First-principles data

formula  space group  system  functional  result
SnSb2Se2Te2  -  sheet, +3.2% uniaxial strain along a shortest lattice vector  DFT-r2SCAN  average nearest-neighbor distance 2.921 Å; thickness d from the bottommost to the topmost atom 10.97 Å; shortest Sb–neighbor distance in the first coordination shell 2.968 Å; maximum first-shell bond length around antimony 3.038 Å; lateral strain ε_lat (in-plane) -0.826 %
YAl3InN5  #44  in the YSc3InN5 lattice  DFT-r2SCAN  average nearest-neighbor distance 2.183 Å; ⟨dNN⟩ (Al site, 6-fold coordination) 2.229 Å
LaNi2SnSi  #107  in the LaNi2SnGe lattice  DFT-PBE  average nearest-neighbor distance 2.562 Å; ⟨dNN⟩ (Si site, 4-fold coordination) 2.352 Å
ZrSnHf2Si4O16  #71  (001)-plane biaxial strain: -3.6%, cell clamped out of plane  DFT-PBE  average nearest-neighbor distance 1.813 Å; shortest Hf–neighbor distance in the first coordination shell 2.016 Å; maximum first-shell bond length around hafnium 2.035 Å
delafossite AgTaN2  -  (0001)-plane biaxial strain: +2%, cell clamped out of plane  DFT-r2SCAN  average nearest-neighbor distance 2.117 Å; shortest Ag–neighbor distance in the first coordination shell 2.117 Å; maximum first-shell bond length around silver 2.117 Å
VSnSe4  #156  (0001)-plane biaxial strain: -3%, cell clamped out of plane  PBE+D3(BJ)  average nearest-neighbor distance 2.583 Å; shortest Se–neighbor distance in the first coordination shell 2.512 Å; maximum first-shell bond length around selenium 2.655 Å
Na2MnGeS4  #121  (110)-plane biaxial strain: -3.6%, cell clamped out of plane  DFT-PBEsol  average nearest-neighbor distance 2.418 Å; shortest S–neighbor distance in the first coordination shell 2.227 Å; maximum first-shell bond length around sulfur 2.390 Å
ordered Sn0.1Ge0.9  #44  uniaxial [001] strain of +1.6%, laterally clamped  DFT-PBEsol  average nearest-neighbor distance 2.484 Å; shortest Ge–neighbor distance in the first coordination shell 2.467 Å; maximum first-shell bond length around germanium 2.642 Å
CdFeTe2  #115  (001)-plane biaxial strain: +3%, cell clamped out of plane  DFT-PBE  average nearest-neighbor distance 2.733 Å; shortest Te–neighbor distance in the first coordination shell 2.673 Å; maximum first-shell bond length around tellurium 2.913 Å
ScCdInO4  #74  uniaxial [100] strain of +3%, laterally clamped  DFT-PBE  average nearest-neighbor distance 2.186 Å; shortest In–neighbor distance in the first coordination shell 2.219 Å; maximum first-shell bond length around indium 2.244 Å
ScCu2GaO4  #164  in the ScCu2InO4 lattice  DFT-PBE  average nearest-neighbor distance 1.949 Å; ⟨dNN⟩ (Ga site, 6-fold coordination) 2.138 Å
Hf3V2S2Se8  #156  uniaxial [1-100] strain of +2.4%, laterally clamped  PBE+D3(BJ)  average nearest-neighbor distance 2.567 Å; shortest V–neighbor distance in the first coordination shell 2.401 Å; maximum first-shell bond length around vanadium 2.574 Å
Ga3Al3As5Sb  Cm  +2% biaxial strain in the (001) plane, other dimensions held  DFT-r2SCAN  average nearest-neighbor distance 2.494 Å; shortest Sb–neighbor distance in the first coordination shell 2.611 Å; maximum first-shell bond length around antimony 2.650 Å
TiSnS2Se2  #10  in the TiPtS2Se2 lattice  PBE+D3(BJ)  average nearest-neighbor distance 2.483 Å; ⟨dNN⟩ (Sn site, 6-fold coordination) 2.608 Å
ordered In0.5Ga0.5Sb  #156  (0001)-plane biaxial strain: +2%, cell clamped out of plane  DFT-PBEsol  average nearest-neighbor distance 2.725 Å; shortest In–neighbor distance in the first coordination shell 2.805 Å; maximum first-shell bond length around indium 2.837 Å
GaP  -  in the GaAs lattice  DFT-PBE  average nearest-neighbor distance 2.490 Å; ⟨dNN⟩ (P site, 4-fold coordination) 2.490 Å
BaLaCuBO5  P4bm  +1.5% shear strain between [001] and [100]  DFT-r2SCAN  average nearest-neighbor distance 1.856 Å; shortest O–neighbor distance in the first coordination shell 1.382 Å; maximum first-shell bond length around oxygen 1.984 Å
NaBiTe2  #160  in the CuBiTe2 lattice  DFT-PBEsol  average nearest-neighbor distance 2.672 Å; ⟨dNN⟩ (Na site, 4-fold coordination) 2.645 Å
AgCuNiBi  #216  in the AgCuNiSn lattice  DFT-PBE  average nearest-neighbor distance 2.727 Å; ⟨dNN⟩ (Bi site, 8-fold coordination) 2.727 Å
LuLaPCl  #160  in the LuYPCl lattice  DFT-PBEsol  average nearest-neighbor distance 2.688 Å; ⟨dNN⟩ (La site, 6-fold coordination) 2.875 Å
Al3Ni2  #166  uniaxial [0001] strain of +2%, laterally clamped  DFT-PBE  average nearest-neighbor distance 2.517 Å; shortest Al–neighbor distance in the first coordination shell 2.452 Å; maximum first-shell bond length around aluminum 2.892 Å
RuIrCo2  P4/mmm  on the lattice of TaIrCo2  DFT-PBEsol  average nearest-neighbor distance 2.612 Å; ⟨dNN⟩ (Ru site, 12-fold coordination) 2.618 Å
Sn6S5Se  #164  in the Pb6S5Se lattice  DFT-PBEsol  average nearest-neighbor distance 2.961 Å; ⟨dNN⟩ (Sn site, 6-fold coordination) 2.968 Å
CuBiO2  Immm  -2.25% biaxial strain in the (010) plane, other dimensions held  DFT-r2SCAN  average nearest-neighbor distance 1.900 Å; shortest O–neighbor distance in the first coordination shell 1.804 Å; maximum first-shell bond length around oxygen 1.804 Å